K1 Rb1 Se2 Zn1 (Ima2, #46) / HSE / mean distance from Rb to its 8 nearest neighbours 3.517 Å